Relaxed structures from a DFT study of interstitial O at the coincidence interface of IrAl(110) with O-terminated α-quartz SiO2(0001)

They can include metastable forms and reference structures, such as a clean host or a free molecule. Learned potentials proposed many of the starting structures, and made any amorphous part.

A periodic cell (Al63Ir63O73Si30), relaxed in r2SCAN with the first 38 atoms held:
229
Lattice="0 8.4671 0 -14.9678 0 0 -0.5509 -0.9643 24.3807" pbc="T T T"
Al -13.237 5.798 0.03
Ir -11.654 3.869 0.143
Al -4.306 5.952 0.079
Ir -8.662 8.091 0.149
Ir -5.742 3.913 0.219
Ir -14.893 3.962 0.206
Ir -8.649 4.043 0.19
Ir -2.746 4.045 0.237
Ir -14.695 8.234 0.212
Ir -11.917 8.236 0.198
Ir -2.844 8.154 0.217
Ir -5.69 8.269 0.213
Si -12.215 1.579 21.498
Si -9.733 5.807 21.552
Si -14.733 5.739 21.717
Si -7.29 1.727 21.75
Si -2.18 1.705 21.793
Si -4.706 5.992 21.775
O -13.592 0.952 21.983
O -0.994 4.904 22.312
O -10.976 5.304 22.412
O -5.91 1.82 22.624
O -8.476 5.984 22.592
O -3.346 6.146 22.655
O -8.473 1.477 22.832
O -11.264 1.665 22.831
O -3.3 1.253 22.92
O -0.937 1.65 22.893
O -5.817 5.534 22.92
O -13.713 5.913 22.992
Al -14.182 0.908 23.604
Al -2.096 5.154 23.636
Al -4.886 0.878 23.799
Al -7.585 5.045 23.811
Al -10.874 5.057 24.145
Al -10.785 0.637 24.218
Al -1.925 0.715 24.338
Al -7.863 0.76 24.372
Ir -8.789 1.669 2.15
Al -13.245 3.772 2.092
Al -10.249 3.799 2.138
Al -10.276 8.021 2.074
Al -1.277 8.026 2.143
Ir -14.78 1.721 2.195
Ir -11.755 1.679 2.182
Ir -5.794 1.694 2.21
Ir -2.8 1.683 2.183
Al -7.277 3.808 2.175
Al -4.281 3.787 2.193
Al -1.308 3.821 2.225
Ir -14.755 5.911 2.183
Ir -11.773 5.909 2.157
Ir -8.794 5.922 2.182
Ir -5.799 5.918 2.193
Ir -2.783 5.943 2.233
Al -13.286 8.049 2.211
Al -7.272 8.015 2.167
Al -4.291 8.047 2.22
Al -13.272 1.704 4.244
Al -10.301 1.693 4.231
Al -7.295 1.69 4.247
Al -1.31 1.699 4.241
Al -13.284 5.925 4.24
Al -10.278 5.925 4.242
Al -4.3 1.694 4.265
Ir -14.765 3.807 4.303
Ir -11.783 3.817 4.279
Ir -8.792 3.79 4.283
Ir -5.805 3.809 4.302
Ir -2.81 3.813 4.302
Al -7.314 5.928 4.256
Al -4.307 5.932 4.256
Al -1.29 5.937 4.268
Ir -11.78 8.026 4.277
Ir -8.801 8.047 4.276
Ir -5.806 8.035 4.3
Ir -2.797 8.043 4.308
Ir -14.781 8.053 4.295
Ir -14.791 1.69 6.37
Ir -11.787 1.693 6.354
Ir -8.806 1.701 6.354
Ir -5.808 1.678 6.366
Ir -2.812 1.696 6.357
Al -13.289 3.817 6.431
Al -10.303 3.816 6.423
Al -7.295 3.812 6.43
Al -4.331 3.809 6.411
Al -1.303 3.811 6.41
Ir -14.787 5.937 6.374
Ir -11.793 5.928 6.369
Ir -8.802 5.914 6.362
Ir -5.814 5.929 6.371
Ir -2.814 5.92 6.361
Al -13.287 8.046 6.423
Al -10.3 8.042 6.384
Al -7.312 8.038 6.413
Al -4.298 8.043 6.424
Al -1.335 8.051 6.432
Ir -2.837 3.82 8.421
Ir -8.823 8.051 8.422
Al -13.309 1.735 8.458
Al -10.308 1.708 8.495
Al -7.311 1.715 8.476
Al -4.294 1.687 8.511
Al -1.351 1.699 8.529
Ir -14.827 3.825 8.481
Ir -11.784 3.828 8.486
Ir -8.807 3.833 8.475
Ir -5.786 3.809 8.474
Al -13.324 5.911 8.511
Al -10.304 5.941 8.514
Al -7.307 5.918 8.546
Al -4.315 5.948 8.499
Al -1.352 5.95 8.506
Ir -11.794 8.049 8.477
Ir -5.831 8.038 8.467
Ir -14.788 8.06 8.479
Ir -2.83 8.062 8.475
Ir -11.856 1.73 10.44
Ir -14.794 1.73 10.49
Ir -8.85 1.678 10.501
Ir -5.787 1.661 10.483
Ir -11.813 5.909 10.527
Ir -14.884 5.953 10.499
Al -7.349 -0.369 10.624
Ir -2.869 1.503 10.638
Ir -5.804 5.877 10.553
Ir -8.797 5.994 10.572
Ir -2.852 6.125 10.561
Ir -13.316 8.043 10.683
Al -10.239 3.841 10.821
Ir -4.139 3.829 10.924
Ir -1.473 3.804 10.877
Al -13.517 3.87 11.124
Al -10.411 -0.423 11.185
Al -7.241 3.614 11.177
Al -1.148 -0.373 11.317
Al -4.532 7.913 11.322
Al -4.582 1.788 12.612
O -10.559 3.593 12.633
Al -7.281 5.889 12.556
Al -9.826 1.916 12.768
Al -11.614 5.026 12.839
Al -2.22 5.125 12.811
Al -1.172 2.185 12.856
O -10.455 0.165 13.01
O -13.149 4.064 12.988
O -7.43 4.145 13.037
O -4.84 -0.018 13.097
O -1.141 0.221 13.088
O -2.251 3.611 13.811
O -11.588 6.364 13.924
O -6.842 6.855 13.88
O -14.841 2.341 13.997
O -2.087 6.423 13.953
O -8.933 2.253 14.198
O -4.493 2.394 14.206
Si -5.786 -0.525 14.377
Si -13.777 3.44 14.397
Si -8.154 3.62 14.448
Si -10.939 7.764 14.355
Si -1.351 7.756 14.456
Si -3.476 3.399 14.893
O -6.576 0.733 14.98
O -9.055 4.872 14.957
O -11.928 0.291 15.155
O -14.439 4.692 15.165
O -4.212 4.792 15.219
O -12.556 2.843 15.297
O -15.011 7.274 15.314
O -9.673 7.417 15.315
O -2.176 0.32 15.405
O -4.84 7.326 15.53
O -7.038 3.298 15.574
Si -14.512 5.964 16.149
Si -9.318 6.027 16.07
Si -12.024 1.563 16.152
Si -6.763 1.811 16.163
O -2.746 2.816 16.2
Si -4.412 5.982 16.294
Si -2.127 1.385 16.618
O -10.574 1.896 16.784
O -13.062 6.256 16.788
O -7.983 6.277 16.934
O -5.396 1.938 17.007
O -10.531 5.555 17.035
O -3.02 6.266 17.038
O -7.977 1.34 17.12
O -0.623 1.638 17.099
O -13.032 1.199 17.362
O -5.496 5.571 17.419
O -0.548 5.573 17.368
O -3.071 0.885 17.829
Si -9.418 1.453 17.83
Si -11.923 5.774 17.831
Si -6.971 5.711 18.047
Si -1.951 5.782 18.131
Si -14.404 1.438 18.166
Si -4.532 1.431 18.257
O -9.776 0.027 18.503
O -12.346 4.386 18.55
O -7.449 4.271 18.585
O -5.298 0.194 18.918
O -2.471 4.442 18.884
O -9.34 2.537 19.029
O -11.772 6.897 18.977
O -14.761 0.15 19.074
O -14.303 2.742 19.109
O -4.394 2.651 19.307
O -6.968 6.709 19.329
O -1.822 6.926 19.251
Si -10.765 -0.516 19.667
Si -8.434 3.671 19.715
Si -13.258 3.803 19.753
Si -6.194 -0.534 20.017
Si -0.902 -0.493 20.045
Si -3.472 3.789 19.964
O -11.579 0.709 20.3
O -9.385 4.798 20.336
O -14.084 5.008 20.438
O -4.463 4.888 20.63
O -7.22 0.487 20.712
O -1.91 0.627 20.652
O -12.378 3.072 20.885
O -7.517 3.085 20.919
O -9.951 7.253 20.864
O -2.593 3.095 21.139
O -5.17 7.391 21.157
O -15.166 7.224 21.273

A slab (Al63Ir63O73Si30), relaxed in r2SCAN with the first 38 atoms held:
229
Lattice="0 8.4671 0 -14.9678 0 0 0 0 37.18" pbc="T T F"
Si -12.215 1.579 15.008
Si -9.733 5.807 15.061
Si -14.733 5.739 15.227
Si -7.29 1.727 15.259
Si -2.18 1.705 15.303
Si -4.706 5.992 15.285
O -13.592 0.952 15.493
O -0.994 4.904 15.822
O -10.976 5.304 15.922
O -5.91 1.82 16.134
O -8.476 5.984 16.102
O -3.346 6.146 16.165
O -8.473 1.477 16.342
O -11.264 1.665 16.34
O -3.3 1.253 16.43
O -0.937 1.65 16.403
O -5.817 5.534 16.43
O -13.713 5.913 16.502
Al -14.182 0.908 17.114
Al -2.096 5.154 17.146
Al -4.886 0.878 17.309
Al -7.585 5.045 17.321
Al -10.785 0.637 17.728
Al -10.874 5.057 17.655
Al -1.925 0.715 17.847
Al -7.863 0.76 17.882
Al -13.788 4.834 17.921
Ir -12.205 2.905 18.034
Al -4.857 4.988 17.969
Ir -9.213 7.127 18.039
Ir -6.293 2.949 18.109
Ir -0.476 2.998 18.096
Ir -9.199 3.079 18.081
Ir -3.297 3.081 18.127
Ir -3.395 7.19 18.108
Ir -12.468 7.272 18.088
Ir -6.241 7.305 18.103
Ir -0.278 7.27 18.103
O -8.786 2.969 6.511
O -11.35 7.251 6.537
O -6.067 7.252 6.503
O -13.939 2.914 6.641
O -3.562 3.071 6.625
O -1.344 7.323 6.616
O -4.601 2.247 7.548
O -7.071 6.502 7.522
O -12.17 6.409 7.644
O -2.256 6.45 7.621
O -9.66 2.236 7.653
O -14.808 2.13 7.752
Si -8.687 3.483 8.041
Si -6.125 7.716 8.05
Si -11.263 7.682 8.093
Si -13.858 3.379 8.188
Si -3.71 3.446 8.191
Si -1.344 7.669 8.195
O -6.766 0.634 8.501
O -9.304 4.869 8.514
O -11.973 0.525 8.652
O -14.518 4.738 8.695
O -4.414 4.787 8.686
O -2.048 0.505 8.783
O -7.414 3.149 8.976
O -9.951 7.379 8.988
O -12.581 3.051 9.115
O -4.958 7.345 9.101
O -0.105 7.287 9.153
O -2.577 3.05 9.27
Si -6.92 1.758 9.64
Si -9.424 6 9.653
Si -12.029 1.678 9.775
Si -14.52 5.911 9.799
Si -4.466 5.963 9.781
Si -2.07 1.651 9.91
O -10.561 1.949 10.39
O -5.515 2.026 10.402
O -13.035 6.181 10.366
O -3.01 6.205 10.441
O -7.992 6.258 10.365
O -0.608 1.881 10.55
O -8.011 1.249 10.713
O -10.496 5.494 10.753
O -13.051 1.204 10.943
O -0.544 5.468 11.011
O -5.506 5.554 10.952
O -3.105 1.203 11.08
Si -9.442 1.414 11.43
Si -11.934 5.699 11.452
Si -7.001 5.728 11.532
Si -4.588 1.522 11.631
Si -2.011 5.741 11.627
Si -14.473 1.468 11.661
O -9.857 8.44 12.02
O -12.388 4.294 12.092
O -7.496 4.299 12.093
O -5.23 0.21 12.313
O -2.575 4.408 12.346
O -14.938 0.132 12.44
O -9.31 2.479 12.635
O -11.836 6.826 12.602
O -14.354 2.677 12.723
O -1.954 6.909 12.738
O -4.504 2.67 12.767
O -6.983 6.786 12.76
Si -10.815 7.915 13.216
Si -8.433 3.674 13.254
Si -13.297 3.754 13.312
Si -6.139 7.973 13.446
Si -3.544 3.761 13.458
Si -0.985 7.944 13.507
O -11.605 0.706 13.804
O -9.401 4.804 13.839
O -14.094 4.983 13.963
O -7.146 0.54 14.162
O -1.943 0.604 14.17
O -4.498 4.86 14.162
O -12.371 3.077 14.431
O -9.951 7.266 14.4
O -7.51 3.116 14.464
O -2.626 3.064 14.601
O -5.148 7.372 14.59
O -0.204 7.199 14.694
Al -13.785 2.793 19.975
Al -10.785 2.819 20.025
Ir -12.306 4.932 20.049
Al -10.813 7.045 19.962
Al -1.822 7.05 20.028
Ir -12.285 0.701 20.078
Ir -9.324 0.693 20.056
Ir -6.337 0.717 20.115
Ir -3.341 0.708 20.081
Ir -0.348 0.744 20.084
Al -7.815 2.831 20.066
Al -4.826 2.808 20.082
Al -1.851 2.842 20.11
Ir -9.329 4.946 20.085
Ir -6.339 4.945 20.096
Ir -0.326 4.938 20.07
Ir -3.326 4.967 20.129
Al -7.815 7.038 20.062
Al -13.82 7.071 20.099
Al -4.835 7.073 20.113
Al -13.796 0.718 22.131
Al -10.826 0.706 22.137
Al -1.84 0.716 22.131
Al -13.808 4.939 22.116
Al -10.802 4.941 22.135
Al -4.843 4.95 22.149
Al -1.818 4.953 22.149
Al -7.827 0.703 22.16
Al -4.832 0.711 22.167
Ir -12.306 2.828 22.166
Ir -9.318 2.803 22.192
Ir -6.335 2.823 22.211
Ir -3.342 2.825 22.198
Ir -0.326 2.82 22.181
Al -7.846 4.945 22.16
Ir -12.299 7.042 22.174
Ir -9.331 7.062 22.194
Ir -6.337 7.053 22.211
Ir -3.328 7.065 22.207
Ir -0.342 7.071 22.173
Ir -3.333 4.944 24.244
Ir -0.325 4.943 24.24
Ir -12.307 0.704 24.265
Ir -9.324 0.697 24.304
Ir -6.323 0.69 24.305
Ir -3.333 0.705 24.285
Ir -0.342 0.693 24.257
Al -13.808 2.818 24.285
Al -10.823 2.818 24.29
Al -7.821 2.815 24.316
Al -4.83 2.824 24.3
Al -1.828 2.82 24.273
Ir -12.304 4.928 24.26
Ir -9.329 4.927 24.298
Ir -6.34 4.939 24.287
Al -13.803 7.055 24.262
Al -10.824 7.051 24.308
Al -7.841 7.05 24.31
Al -4.823 7.054 24.312
Al -1.828 7.063 24.309
Ir -0.351 2.827 26.318
Ir -3.326 2.896 26.349
Al -1.839 4.962 26.333
Al -13.834 0.716 26.38
Al -10.828 0.695 26.448
Al -7.798 0.702 26.428
Al -4.795 0.722 26.438
Al -1.848 0.717 26.425
Ir -12.301 2.806 26.369
Ir -9.327 2.816 26.397
Ir -6.318 2.856 26.376
Al -13.779 4.928 26.374
Al -7.837 4.93 26.45
Al -4.811 4.951 26.402
Ir -9.332 7.044 26.409
Ir -6.341 7.016 26.393
Ir -3.33 7.047 26.372
Ir -0.295 7.042 26.352
Ir -12.327 7.062 26.357
Al -10.846 4.939 26.46
Ir -0.38 4.85 28.329
Ir -6.283 0.677 28.422
Ir -0.328 0.772 28.392
Ir -3.315 0.45 28.521
Ir -9.338 0.693 28.506
Ir -12.345 0.761 28.48
Ir -12.436 4.858 28.498
Ir -9.264 4.943 28.549
Ir -6.261 4.901 28.528
Ir -3.282 5.073 28.497
Al -7.792 2.734 28.551
Al -13.865 2.801 28.601
Al -10.838 2.901 28.576
Al -10.985 6.956 28.576
Al -4.906 7.032 28.639
Al -7.821 7.115 28.588
Ir -4.655 2.713 28.719
Al -1.591 7.05 28.676
Ir -1.983 2.727 28.805
Ir -13.908 7.101 28.847
Al -10.863 0.689 30.351
Al -4.69 4.365 30.52
Al -7.771 4.914 30.459
Al -14.131 5.38 30.476
Al -1.722 4.392 30.555
Al -3.375 1.963 30.663
O -0.408 4.883 31.572

A slab (Al63Ir63O72Si30), relaxed in r2SCAN with the first 38 atoms held:
228
Lattice="0 8.4671 0 -14.9678 0 0 0 0 37.18" pbc="T T F"
Si -12.215 1.579 15.008
Si -9.733 5.807 15.061
Si -14.733 5.739 15.227
Si -7.29 1.727 15.259
Si -2.18 1.705 15.303
Si -4.706 5.992 15.285
O -13.592 0.952 15.493
O -0.994 4.904 15.822
O -10.976 5.304 15.922
O -5.91 1.82 16.134
O -8.476 5.984 16.102
O -3.346 6.146 16.165
O -8.473 1.477 16.342
O -11.264 1.665 16.34
O -3.3 1.253 16.43
O -0.937 1.65 16.403
O -5.817 5.534 16.43
O -13.713 5.913 16.502
Al -14.182 0.908 17.114
Al -2.096 5.154 17.146
Al -4.886 0.878 17.309
Al -7.585 5.045 17.321
Al -10.785 0.637 17.728
Al -10.874 5.057 17.655
Al -1.925 0.715 17.847
Al -7.863 0.76 17.882
Al -13.788 4.834 17.921
Ir -12.205 2.905 18.034
Al -4.857 4.988 17.969
Ir -9.213 7.127 18.039
Ir -6.293 2.949 18.109
Ir -0.476 2.998 18.096
Ir -9.199 3.079 18.081
Ir -3.297 3.081 18.127
Ir -3.395 7.19 18.108
Ir -12.468 7.272 18.088
Ir -6.241 7.305 18.103
Ir -0.278 7.27 18.103
O -8.783 2.973 6.513
O -11.352 7.25 6.541
O -6.068 7.253 6.508
O -13.94 2.917 6.644
O -3.561 3.074 6.628
O -1.343 7.325 6.62
O -4.603 2.252 7.549
O -7.074 6.505 7.528
O -12.174 6.411 7.649
O -2.259 6.454 7.624
O -9.66 2.239 7.654
O -14.81 2.134 7.754
Si -8.688 3.486 8.044
Si -11.265 7.684 8.096
Si -6.128 7.719 8.054
Si -13.861 3.383 8.192
Si -3.712 3.45 8.193
Si -1.346 7.672 8.2
O -6.766 0.638 8.502
O -9.307 4.871 8.517
O -11.972 0.529 8.652
O -14.52 4.741 8.698
O -4.415 4.792 8.687
O -2.05 0.509 8.785
O -7.416 3.152 8.981
O -9.954 7.381 8.992
O -12.585 3.053 9.12
O -4.961 7.349 9.107
O -0.109 7.29 9.16
O -2.581 3.053 9.274
Si -6.922 1.761 9.643
Si -9.427 6.001 9.657
Si -12.032 1.679 9.778
Si -14.523 5.913 9.804
Si -4.469 5.966 9.784
Si -2.072 1.654 9.913
O -10.564 1.951 10.394
O -5.517 2.028 10.406
O -13.038 6.185 10.37
O -3.012 6.209 10.444
O -7.995 6.26 10.369
O -0.61 1.886 10.551
O -8.014 1.249 10.714
O -10.499 5.494 10.756
O -13.054 1.202 10.944
O -0.547 5.468 11.016
O -5.509 5.553 10.954
O -3.106 1.204 11.084
Si -9.445 1.413 11.432
Si -11.937 5.699 11.454
Si -7.003 5.727 11.534
Si -4.59 1.52 11.634
Si -2.015 5.739 11.63
Si -14.476 1.466 11.662
O -9.861 8.438 12.018
O -12.393 4.292 12.09
O -7.499 4.296 12.092
O -5.233 0.205 12.309
O -2.582 4.402 12.341
O -14.946 0.128 12.434
O -9.312 2.476 12.639
O -11.837 6.822 12.608
O -14.355 2.671 12.729
O -1.959 6.901 12.747
O -4.507 2.664 12.775
O -6.985 6.782 12.766
Si -10.816 7.914 13.217
Si -8.434 3.673 13.255
Si -13.299 3.752 13.312
Si -6.14 7.971 13.447
Si -3.546 3.758 13.459
Si -0.987 7.941 13.508
O -11.606 0.706 13.804
O -9.402 4.804 13.839
O -14.096 4.982 13.963
O -7.146 0.541 14.16
O -1.944 0.604 14.171
O -4.498 4.86 14.161
O -12.37 3.078 14.431
O -9.95 7.267 14.401
O -7.51 3.117 14.465
O -2.625 3.065 14.601
O -5.147 7.372 14.591
O -0.201 7.2 14.694
Al -13.786 2.791 19.976
Al -10.788 2.817 20.025
Al -10.815 7.043 19.962
Al -1.821 7.048 20.029
Ir -12.288 0.7 20.08
Ir -9.326 0.692 20.054
Ir -6.336 0.716 20.111
Ir -3.338 0.707 20.082
Ir -0.348 0.742 20.091
Al -7.815 2.83 20.064
Al -4.825 2.806 20.08
Al -1.849 2.84 20.112
Ir -12.309 4.93 20.052
Ir -9.333 4.945 20.082
Ir -6.338 4.944 20.092
Ir -0.325 4.936 20.076
Ir -3.323 4.966 20.129
Al -7.816 7.037 20.059
Al -13.821 7.069 20.101
Al -4.833 7.072 20.111
Al -13.797 0.714 22.138
Al -10.829 0.702 22.136
Al -1.84 0.714 22.137
Al -13.809 4.936 22.122
Al -10.807 4.938 22.134
Al -7.848 4.944 22.148
Al -4.84 4.949 22.145
Al -7.826 0.701 22.154
Al -4.831 0.71 22.163
Ir -12.309 2.824 22.171
Ir -9.321 2.8 22.188
Ir -6.335 2.822 22.204
Ir -3.339 2.823 22.198
Ir -0.326 2.815 22.193
Al -1.816 4.951 22.153
Ir -12.302 7.039 22.178
Ir -9.335 7.06 22.189
Ir -6.337 7.052 22.203
Ir -3.325 7.064 22.207
Ir -0.342 7.069 22.185
Ir -3.33 4.944 24.243
Ir -12.31 0.697 24.272
Ir -9.326 0.693 24.296
Ir -6.321 0.687 24.294
Ir -3.331 0.706 24.288
Ir -0.342 0.69 24.279
Al -13.808 2.816 24.296
Al -10.823 2.814 24.286
Al -7.82 2.81 24.306
Al -4.831 2.822 24.293
Al -1.828 2.821 24.282
Ir -12.307 4.923 24.269
Ir -9.328 4.924 24.285
Ir -6.344 4.938 24.269
Ir -0.325 4.94 24.254
Al -13.801 7.05 24.274
Al -10.828 7.046 24.308
Al -7.842 7.05 24.297
Al -4.821 7.055 24.304
Al -1.829 7.059 24.316
Ir -0.348 2.837 26.345
Ir -3.328 2.908 26.347
Al -13.829 0.709 26.392
Al -10.825 0.688 26.443
Al -7.796 0.698 26.416
Al -4.795 0.722 26.443
Al -1.865 0.717 26.435
Ir -12.296 2.802 26.371
Ir -9.323 2.808 26.386
Ir -6.318 2.846 26.363
Al -13.794 4.923 26.404
Al -10.823 4.932 26.443
Al -7.84 4.925 26.431
Al -4.83 4.954 26.357
Al -1.827 4.962 26.36
Ir -12.33 7.05 26.376
Ir -9.33 7.039 26.399
Ir -6.346 7.019 26.375
Ir -3.33 7.046 26.369
Ir -0.294 7.026 26.38
Ir -6.297 0.666 28.418
Ir -0.34 0.777 28.393
Ir -0.392 4.832 28.444
Ir -3.342 5.048 28.445
Ir -3.329 0.427 28.541
Ir -9.329 0.685 28.496
Ir -12.326 0.754 28.483
Al -7.789 2.731 28.541
Ir -12.384 4.859 28.477
Ir -6.267 4.897 28.478
Al -13.832 2.788 28.591
Al -10.81 2.888 28.573
Ir -9.239 4.93 28.551
Al -10.937 6.957 28.569
Al -4.93 7.026 28.626
Al -7.821 7.1 28.583
Ir -4.671 2.702 28.738
Al -1.61 7.044 28.655
Ir -2.012 2.703 28.753
Ir -13.89 7.119 28.828
Al -10.84 0.682 30.356
Al -13.921 5.368 30.419
Al -4.798 4.386 30.516
Al -1.904 4.409 30.486
Al -7.718 4.896 30.476
Al -3.36 1.973 30.665

A slab (Al63Ir63O73Si30), relaxed in r2SCAN with the first 38 atoms held:
229
Lattice="0 8.4671 0 -14.9678 0 0 0 0 37.18" pbc="T T F"
Si -12.215 1.579 15.008
Si -9.733 5.807 15.061
Si -14.733 5.739 15.227
Si -7.29 1.727 15.259
Si -2.18 1.705 15.303
Si -4.706 5.992 15.285
O -13.592 0.952 15.493
O -0.994 4.904 15.822
O -10.976 5.304 15.922
O -5.91 1.82 16.134
O -8.476 5.984 16.102
O -3.346 6.146 16.165
O -8.473 1.477 16.342
O -11.264 1.665 16.34
O -3.3 1.253 16.43
O -0.937 1.65 16.403
O -5.817 5.534 16.43
O -13.713 5.913 16.502
Al -14.182 0.908 17.114
Al -2.096 5.154 17.146
Al -4.886 0.878 17.309
Al -7.585 5.045 17.321
Al -10.785 0.637 17.728
Al -10.874 5.057 17.655
Al -1.925 0.715 17.847
Al -7.863 0.76 17.882
Al -13.788 4.834 17.921
Ir -12.205 2.905 18.034
Al -4.857 4.988 17.969
Ir -9.213 7.127 18.039
Ir -6.293 2.949 18.109
Ir -0.476 2.998 18.096
Ir -9.199 3.079 18.081
Ir -3.297 3.081 18.127
Ir -3.395 7.19 18.108
Ir -12.468 7.272 18.088
Ir -6.241 7.305 18.103
Ir -0.278 7.27 18.103
O -8.783 2.974 6.513
O -11.352 7.252 6.54
O -6.068 7.253 6.508
O -13.94 2.917 6.644
O -3.56 3.075 6.628
O -1.343 7.324 6.62
O -4.602 2.251 7.548
O -7.073 6.504 7.527
O -12.173 6.411 7.648
O -2.258 6.453 7.624
O -9.66 2.239 7.652
O -14.809 2.133 7.754
Si -8.688 3.485 8.043
Si -11.264 7.684 8.096
Si -6.127 7.718 8.054
Si -13.86 3.382 8.192
Si -3.711 3.449 8.193
Si -1.346 7.671 8.199
O -6.766 0.637 8.503
O -9.306 4.871 8.517
O -11.973 0.528 8.653
O -14.52 4.741 8.698
O -4.416 4.79 8.688
O -2.05 0.508 8.784
O -7.416 3.151 8.98
O -9.954 7.381 8.992
O -12.584 3.053 9.119
O -4.96 7.348 9.106
O -0.109 7.289 9.159
O -2.58 3.052 9.274
Si -6.921 1.76 9.643
Si -9.426 6.001 9.656
Si -12.031 1.679 9.778
Si -14.523 5.913 9.803
Si -4.468 5.965 9.784
Si -2.072 1.653 9.913
O -10.563 1.951 10.393
O -5.516 2.028 10.406
O -13.037 6.184 10.369
O -3.012 6.207 10.444
O -7.994 6.26 10.368
O -0.61 1.884 10.551
O -8.013 1.249 10.714
O -10.498 5.494 10.755
O -13.053 1.203 10.945
O -0.546 5.468 11.015
O -5.508 5.554 10.955
O -3.106 1.203 11.083
Si -9.444 1.413 11.432
Si -11.936 5.699 11.454
Si -7.003 5.727 11.534
Si -4.59 1.52 11.633
Si -2.014 5.739 11.63
Si -14.475 1.466 11.662
O -9.861 8.439 12.018
O -12.392 4.292 12.091
O -7.498 4.297 12.092
O -5.232 0.206 12.311
O -2.58 4.404 12.344
O -14.943 0.129 12.436
O -9.312 2.476 12.639
O -11.837 6.823 12.607
O -14.355 2.673 12.728
O -1.958 6.904 12.744
O -4.506 2.666 12.773
O -6.984 6.782 12.765
Si -10.816 7.914 13.217
Si -8.434 3.673 13.255
Si -13.299 3.753 13.312
Si -6.14 7.972 13.447
Si -3.546 3.759 13.459
Si -0.987 7.942 13.508
O -11.605 0.706 13.804
O -9.402 4.804 13.839
O -14.095 4.983 13.963
O -7.146 0.54 14.161
O -1.944 0.604 14.17
O -4.498 4.86 14.161
O -12.371 3.078 14.431
O -9.95 7.266 14.4
O -7.51 3.117 14.465
O -2.626 3.065 14.602
O -5.147 7.372 14.591
O -0.203 7.2 14.694
Ir -9.325 0.698 20.047
Al -13.789 2.797 19.976
Al -10.786 2.825 20.024
Ir -12.31 4.935 20.045
Al -10.813 7.047 19.96
Al -1.825 7.05 20.031
Ir -12.288 0.706 20.07
Ir -6.333 0.72 20.112
Ir -3.34 0.711 20.082
Ir -0.351 0.746 20.087
Al -7.811 2.836 20.066
Al -4.824 2.813 20.086
Al -1.851 2.846 20.115
Ir -6.334 4.948 20.098
Ir -0.329 4.94 20.076
Ir -9.325 4.95 20.077
Ir -3.325 4.968 20.134
Al -7.812 7.042 20.06
Al -13.824 7.073 20.099
Al -4.83 7.074 20.114
Al -13.792 0.723 22.125
Al -10.828 0.713 22.127
Al -7.831 0.711 22.145
Al -1.841 0.718 22.134
Al -13.818 4.944 22.122
Al -10.802 4.947 22.123
Al -4.831 0.714 22.165
Ir -12.31 2.835 22.161
Ir -9.317 2.812 22.181
Ir -6.335 2.829 22.216
Ir -3.341 2.833 22.205
Ir -0.326 2.824 22.194
Al -7.837 4.95 22.158
Al -4.837 4.951 22.164
Al -1.823 4.953 22.166
Ir -12.302 7.047 22.16
Ir -9.33 7.068 22.177
Ir -6.334 7.056 22.21
Ir -3.326 7.058 22.215
Ir -0.345 7.074 22.182
Ir -12.309 4.944 24.239
Ir -12.306 0.703 24.253
Ir -9.329 0.705 24.275
Ir -6.342 0.699 24.284
Ir -3.33 0.698 24.259
Ir -0.323 0.707 24.257
Al -13.795 2.832 24.304
Al -10.824 2.826 24.278
Al -7.832 2.832 24.329
Al -4.831 2.827 24.31
Al -1.83 2.823 24.291
Ir -9.324 4.939 24.266
Ir -6.327 4.949 24.306
Ir -3.331 4.932 24.294
Ir -0.338 4.948 24.27
Al -13.801 7.059 24.261
Al -10.825 7.063 24.291
Al -7.843 7.057 24.3
Al -4.82 7.053 24.316
Al -1.829 7.058 24.322
Ir -12.294 2.829 26.343
Al -13.798 0.728 26.395
Al -10.83 0.727 26.436
Al -7.835 0.718 26.417
Al -4.858 0.696 26.377
Al -1.777 0.69 26.374
Ir -3.324 2.747 26.363
Ir -9.332 2.829 26.368
Ir -6.322 2.83 26.385
Ir -0.343 2.831 26.352
Al -13.798 4.926 26.382
Al -10.827 4.934 26.387
Al -7.834 4.934 26.443
Al -1.876 4.94 26.439
Ir -9.341 7.048 26.368
Ir -12.337 7.058 26.354
Ir -6.348 7.054 26.394
Ir -3.328 7.073 26.377
Ir -0.286 7.059 26.367
Al -4.779 4.925 26.459
Ir -3.311 0.633 28.383
Ir -12.312 4.902 28.427
Ir -0.307 4.928 28.413
Ir -9.362 0.715 28.465
Ir -6.262 0.757 28.467
Ir -0.349 0.83 28.462
Ir -12.294 0.853 28.464
Al -7.858 2.773 28.532
Ir -9.351 4.99 28.496
Ir -6.335 4.983 28.507
Al -13.804 2.848 28.58
Ir -3.329 5.243 28.555
Al -10.958 7.071 28.59
Al -4.939 7.117 28.645
Al -1.593 7.112 28.643
Al -7.85 7.183 28.56
Ir -1.99 2.961 28.743
Ir -4.658 2.95 28.764
Ir -13.777 7.18 28.796
Al -10.846 3.245 29.524
Al -13.773 5.397 30.348
Al -10.794 0.896 30.408
Al -4.742 1.178 30.416
Al -1.882 1.207 30.417
Al -7.869 4.982 30.362
Al -3.308 3.653 30.671
O -10.828 2.457 31.094
